{"compound": "corundum (Al2O3)", "system": "nearest-neighbor Mg(Al)–C(O) pair, lowest-energy structure taken separately for each charge", "method": "DD-r2SCAN", "remark": "not checked against measurements", "relaxation volume (charge +1, Fermi level at the valence band top) [Å³]": 8.1, "relaxation volume (charge +1, Fermi level at the conduction band bottom) [Å³]": 16.1, "slope of the formation energy with tensile biaxial strain in the (001) plane (charge +1, Fermi level at the valence band top) [meV/%]": -229, "slope of the formation energy with tensile strain under uniaxial stress along [100] (charge +1, Fermi level at the valence band top, minimum over orientations) [meV/%]": -187, "slope of the formation energy with tensile strain under uniaxial stress along [100] (charge +1, Fermi level at the valence band top, maximum over orientations) [meV/%]": -27}
{"compound": "monoclinic ZrO2", "space_group": "P2_1/c", "system": "nearest-neighbor La(Zr)–C(O) pair, lowest-energy structure taken separately for each charge", "method": "DD-r2SCAN", "remark": "not checked against measurements", "relaxation volume (charge +3, Fermi level at the valence band top) [Å³]": 8.7, "relaxation volume (charge +3, Fermi level at the conduction band bottom) [Å³]": 9.7, "slope of the formation energy with tensile biaxial strain in the (001) plane (charge +3, Fermi level at the valence band top) [meV/%]": -276, "slope of the formation energy with tensile strain under uniaxial stress along [100] (charge +3, Fermi level at the valence band top) [meV/%]": 37}
{"compound": "w-AlN", "system": "nearest-neighbor Sc(Al)–B(Al) pair, lowest-energy structure taken separately for each charge", "method": "HSE06", "remark": "not checked against measurements", "relaxation volume (charge -1, Fermi level at the valence band top) [Å³]": -1.4, "relaxation volume (charge -1, Fermi level at the conduction band bottom) [Å³]": -8.4, "slope of the formation energy with tensile biaxial strain in the (001) plane (charge -1, Fermi level at the valence band top) [meV/%]": -155, "slope of the formation energy with tensile strain under uniaxial stress along [100] (charge -1, Fermi level at the valence band top, minimum over orientations) [meV/%]": -83, "slope of the formation energy with tensile strain under uniaxial stress along [100] (charge -1, Fermi level at the valence band top, maximum over orientations) [meV/%]": -35}
{"compound": "3C-SiC", "space_group": "F-43m", "system": "Mo(i) center, in the energetically most favorable arrangement on its migration route", "method": "PBEsol", "remark": "not checked against measurements", "relaxation volume (charge 0) [Å³]": 17.9}
{"compound": "monoclinic HfO2", "space_group": "P2_1/c", "system": "nearest-neighbor Lu(Hf)–C(O) pair, lowest-energy structure taken separately for each charge", "method": "DD-r2SCAN", "remark": "not checked against measurements", "relaxation volume (charge +2, Fermi level at the valence band top) [Å³]": 1.1, "relaxation volume (charge +2, Fermi level at the conduction band bottom) [Å³]": 3.6}
{"compound": "zinc-blende GaAs", "system": "nearest-neighbor Si(Ga)–N(As) pair, lowest-energy structure taken separately for each charge", "method": "DD-r2SCAN", "remark": "the pair may not be bound", "relaxation volume (charge +1, Fermi level at the valence band top) [Å³]": -31.2, "relaxation volume (charge +1, Fermi level at the conduction band bottom) [Å³]": -13.1, "slope of the formation energy with tensile biaxial strain in the (001) plane (charge +1, Fermi level at the valence band top) [meV/%]": 167, "slope of the formation energy with tensile strain under uniaxial stress along [110] (charge +1, Fermi level at the valence band top, minimum over orientations) [meV/%]": 76, "slope of the formation energy with tensile strain under uniaxial stress along [110] (charge +1, Fermi level at the valence band top, maximum over orientations) [meV/%]": 89}
{"compound": "alpha-GaN", "system": "nearest-neighbor Mn(Ga)–Li(Ga) pair, lowest-energy structure taken separately for each charge", "method": "HSE06", "remark": "not checked against measurements", "relaxation volume (charge -2, Fermi level at the valence band top) [Å³]": 3.3, "relaxation volume (charge -2, Fermi level at the conduction band bottom) [Å³]": -8.9, "slope of the formation energy with tensile biaxial strain in the (001) plane (charge -2, Fermi level at the valence band top) [meV/%]": -47, "slope of the formation energy with tensile strain under uniaxial stress along [100] (charge -2, Fermi level at the valence band top, minimum over orientations) [meV/%]": -29, "slope of the formation energy with tensile strain under uniaxial stress along [100] (charge -2, Fermi level at the valence band top, maximum over orientations) [meV/%]": -9}
{"compound": "zircon (ZrSiO4)", "system": "nearest-neighbor Y(Zr)–Y(Zr) pair, lowest-energy structure taken separately for each charge", "method": "HSE06", "remark": "the spin is unsure; not checked against measurements", "relaxation volume (charge 0) [Å³]": 18.0}
{"compound": "ZrHfO4", "space_group": "Pc", "system": "nearest-neighbor H(i)–Sr(Hf) pair, ordered alloy, lowest-energy configuration for each charge state", "method": "HSE06", "remark": "not checked against measurements", "relaxation volume (charge -3, Fermi level at the valence band top) [Å³]": 17.1, "relaxation volume (charge -3, Fermi level at the conduction band bottom) [Å³]": 11.9, "slope of the formation energy with tensile biaxial strain in the (001) plane (charge -3, Fermi level at the valence band top) [meV/%]": -204, "slope of the formation energy with tensile strain under uniaxial stress along [100] (charge -3, Fermi level at the valence band top) [meV/%]": -10}
{"compound": "β-Ga2O3", "space_group": "C2/m", "system": "F on O's site next to Zn on Ga's site, in its lowest form at each charge", "method": "DD-r2SCAN", "remark": "not checked against measurements", "relaxation volume (charge 0) [Å³]": 2.8, "slope of the formation energy with tensile biaxial strain in the (001) plane (charge 0) [meV/%]": -49, "slope of the formation energy with tensile strain under uniaxial stress along [100] (charge 0) [meV/%]": -2}
{"compound": "α-quartz SiO2", "system": "nearest-neighbor Sn(Si)–N(O) pair, lowest-energy structure taken separately for each charge", "method": "r2SCAN", "remark": "not checked against measurements", "relaxation volume (charge -1, Fermi level at the valence band top) [Å³]": 18.9, "relaxation volume (charge -1, Fermi level at the conduction band bottom) [Å³]": 4.0, "slope of the formation energy with tensile biaxial strain in the (001) plane (charge -1, Fermi level at the valence band top) [meV/%]": -91, "slope of the formation energy with tensile strain under uniaxial stress along [100] (charge -1, Fermi level at the valence band top, minimum over orientations) [meV/%]": -68, "slope of the formation energy with tensile strain under uniaxial stress along [100] (charge -1, Fermi level at the valence band top, maximum over orientations) [meV/%]": 3}
{"compound": "C", "space_group": "Fd-3m", "system": "nearest-neighbor Mg(C)–Ge(C) pair, lowest-energy structure taken separately for each charge", "method": "DD-r2SCAN", "relaxation volume (charge 0) [Å³]": 17.3, "slope of the formation energy with tensile biaxial strain in the (001) plane (charge 0) [meV/%]": -904, "slope of the formation energy with tensile strain under uniaxial stress along [110] (charge 0, minimum over orientations) [meV/%]": -622, "slope of the formation energy with tensile strain under uniaxial stress along [110] (charge 0, maximum over orientations) [meV/%]": -272}
{"compound": "bixbyite Y2O3", "system": "nearest-neighbor Vac(O)–Hf(Y) pair, lowest-energy structure taken separately for each charge", "method": "HSEsol", "remark": "not checked against measurements", "relaxation volume (charge +1, Fermi level at the valence band top) [Å³]": -6.0, "relaxation volume (charge +1, Fermi level at the conduction band bottom) [Å³]": -1.7, "slope of the formation energy with tensile biaxial strain in the (001) plane (charge +1, Fermi level at the valence band top, minimum over orientations) [meV/%]": 53, "slope of the formation energy with tensile biaxial strain in the (001) plane (charge +1, Fermi level at the valence band top, maximum over orientations) [meV/%]": 64, "slope of the formation energy with tensile strain under uniaxial stress along [110] (charge +1, Fermi level at the valence band top, minimum over orientations) [meV/%]": 0, "slope of the formation energy with tensile strain under uniaxial stress along [110] (charge +1, Fermi level at the valence band top, maximum over orientations) [meV/%]": 43}
{"compound": "wurtzite ZnO", "space_group": "P63mc", "system": "Ag on Zn's site next to interstitial H, in its lowest form at each charge", "method": "HSE06", "remark": "not checked against measurements", "relaxation volume (charge 0) [Å³]": 12.9, "slope of the formation energy with tensile biaxial strain in the (001) plane (charge 0) [meV/%]": -121, "slope of the formation energy with tensile strain under uniaxial stress along [100] (charge 0, minimum over orientations) [meV/%]": -35, "slope of the formation energy with tensile strain under uniaxial stress along [100] (charge 0, maximum over orientations) [meV/%]": -33}
{"compound": "Ta2N", "space_group": "P-31m", "system": "Br trapped at a vacancy of N, the lowest of the inequivalent N sites, Br next to 6 Ta and 3 N", "method": "r2SCAN", "remark": "rough, from a coarse k-mesh", "relaxation volume [Å³]": 17.6}
{"compound": "zinc-blende ZnSe", "space_group": "F-43m", "system": "In(Zn) center, lowest-energy structure taken separately for each charge", "method": "DD-r2SCAN", "remark": "not checked against measurements", "relaxation volume (charge +1, Fermi level at the valence band top) [Å³]": 14.2, "relaxation volume (charge +1, Fermi level at the conduction band bottom) [Å³]": 25.4, "slope of the formation energy with tensile biaxial strain in the (001) plane (charge +1, Fermi level at the valence band top) [meV/%]": -49, "slope of the formation energy with tensile strain under uniaxial stress along [110] (charge +1, Fermi level at the valence band top) [meV/%]": -25}
{"compound": "Ni2Si", "space_group": "Pnma", "system": "migration of the He interstitial, top of the minimum-energy path for diffusion along [010], 3 Ni and 1 Si in the coordination shell of He", "method": "r2SCAN", "remark": "rough, from a coarse k-mesh", "relaxation volume [Å³]": 9.7}
{"compound": "zinc-blende InP", "space_group": "F-43m", "system": "Fe on In's site, in its lowest form at each charge", "method": "HSE06", "relaxation volume (charge -1, Fermi level at the valence band top) [Å³]": -10.4, "relaxation volume (charge -1, Fermi level at the conduction band bottom) [Å³]": -24.6, "slope of the formation energy with tensile biaxial strain in the (001) plane (charge -1, Fermi level at the valence band top) [meV/%]": 42, "slope of the formation energy with tensile strain under uniaxial stress along [110] (charge -1, Fermi level at the valence band top) [meV/%]": 21}
{"compound": "rock-salt TaC", "space_group": "Fm-3m", "system": "B on C's site next to a vacancy of C, in the lowest form on its migration path", "method": "r2SCAN", "remark": "a rival form or path lies close; not checked against measurements", "relaxation volume [Å³]": 0.2}
{"compound": "AlTi", "space_group": "P4/mmm", "system": "bound Br–vacancy pair, with the vacancy on the Ti site,, Br coordinated by 4 Ti and 8 Al", "method": "r2SCAN", "remark": "run without spin, though r2SCAN would give the crystal moments; rough, from a coarse k-mesh", "relaxation volume [Å³]": 5.5}
{"compound": "body-centered cubic Ta", "system": "nearest-neighbor Vac(Ta)–Re(Ta) pair, in the energetically most favorable arrangement on its migration route", "method": "PBEsol", "remark": "this method missed its lab check", "relaxation volume [Å³]": -11.7}
{"compound": "HfSiO4", "space_group": "I4_1/amd", "system": "nearest-neighbor Ti(Hf)–F(O) pair, lowest-energy structure taken separately for each charge", "method": "HSE06", "remark": "not checked against measurements", "relaxation volume (charge +1, Fermi level at the valence band top) [Å³]": -5.6, "relaxation volume (charge +1, Fermi level at the conduction band bottom) [Å³]": -1.7, "slope of the formation energy with tensile biaxial strain in the (001) plane (charge +1, Fermi level at the valence band top) [meV/%]": 146, "slope of the formation energy with tensile strain under uniaxial stress along [100] (charge +1, Fermi level at the valence band top, minimum over orientations) [meV/%]": 38, "slope of the formation energy with tensile strain under uniaxial stress along [100] (charge +1, Fermi level at the valence band top, maximum over orientations) [meV/%]": 101}
{"compound": "Al3Sc", "space_group": "Pm-3m", "system": "Cu on Sc's site at the coherent twin boundary on (111), a mirror twin", "method": "r2SCAN (VASP)", "relaxation volume (far from the fault) [Å³]": -5.5}
{"compound": "C-type Sc2O3", "system": "nearest-neighbor Vac(Sc)–Al(Sc) pair, lowest-energy structure taken separately for each charge", "method": "r2SCAN", "remark": "not checked against measurements", "relaxation volume (charge 0) [Å³]": -5.0}